Crystal	Space group	Case	Theory	Remark	Surface energy γ [J/m2]
LaAu2Ag2	I4/mmm	(100) surface, 4.0 Å film	r2SCAN+SOC	doubtful: it includes the strain energy of another functional's geometry	1.10
AuBi2Sb	#166	(10-10)-oriented surface, 7.4 Å slab	DFT (LDA)	doubtful: it includes the strain energy of another functional's geometry	0.58
CoNi2Te2	Ibam	(010) surface, 15.5 Å film	hybrid DFT (HSE06)	doubtful: it includes the strain energy of another functional's geometry	0.38
zinc silicate (Zn2SiO4)	#121	(100)-oriented surface, 9.4 Å slab	DFT (LDA)	doubtful: it includes the strain energy of another functional's geometry	1.04
KAgC2	#123	(110)-oriented surface, 12.0 Å slab	DFT (r2SCAN)	-	0.18
BaAg2InSe4	#121	(100)-oriented surface, 7.2 Å slab	r2SCAN+D3(BJ)-ATM+SOC	doubtful: it includes the strain energy of another functional's geometry	0.49
FrRbCu2Te2	Cm	(010) surface, 4.3 Å film	DFT (r2SCAN)	-	0.41
CsScCdBr6	#149	(11-20)-oriented surface, 3.5 Å slab	DFT (r2SCAN)	doubtful: it includes the strain energy of another functional's geometry	0.13
MgFe6Ge4	#166	(10-11)-oriented surface, 4.2 Å slab	DFT (r2SCAN)	doubtful	1.26
Ba3Sc2Bi4	#12	(110)-oriented surface, 13.8 Å slab	DFT (r2SCAN)	-	0.53
Ti5AlPb2	#140	(101)-oriented surface, 9.3 Å slab	r2SCAN+SOC	doubtful: it includes the strain energy of another functional's geometry	1.61
HfZr2Ag	#123	(110)-oriented surface, 11.1 Å slab	DFT-PBEsol	-	1.84